Computed values

Calculations on Ho2Ni3Ir [R-3m] with r2SCAN meta-GGA (remark: 4f moments left out) yield a magnetic moment per atom of 0.00 μB/atom.

With r2SCAN meta-GGA, we obtain for C15 YIr2 [Fd-3m] (slab: large) (remark: −3.31 eV and −3.41 eV on other faces) a CO adsorption energy using the regularized-restored SCAN (r²SCAN) functional of -3.11 eV.

With r2SCAN meta-GGA, we obtain for the (013) ZrFeIr surface [Imma] a work function of 4.14 eV.

With r2SCAN meta-GGA, we obtain for a neutral Mn monovacancy (V_Mn) in MnIr5 [P2/m] a change in net spin moment caused by a single vacancy of 3.46 Bohr magnetons.

With r2SCAN+rVV10, we obtain for CdGeTeO6 [P312] a B0 of 144 GPa.

Calculations on the (100) surface of Pd3Bi [Pmma] with r2SCAN meta-GGA yield a γ_surf of 0.96 J/m².

With r2SCAN+rVV10, we obtain for the (110) surface of AgBiI4 [Imma] (atoms: as cut, against: InP) a VBM depth below vacuum (semi-local functional) of 5.53 eV and an electron affinity (semilocal DFT) of 4.24 eV. Experimentally, AgBiI4 (cubic, Fd-3m) has an ionisation energy of 6.3 eV (film, UPS).

With r2SCAN+rVV10, we obtain for the (02-21) Ba2Mg15Al2 surface [R-3m] a γ_surf of 0.85 J/m².